DFT results

Task: estimate the HISS result for the hafnium vacancy adjacent to hydrogen in an interstitial position in monoclinic hafnia (space group P2₁/c) (net magnetization 0 μB (q = -1), 1 μB (q = -2), metastable geometry for q = -2) (remark: a lower electronic state was found; one charge is never the lowest (negative U); such values missed their lab check).
Answer: Franck–Condon energy EFC in final charge state -1, from the ground-state geometry of initial charge state -2 3.88 eV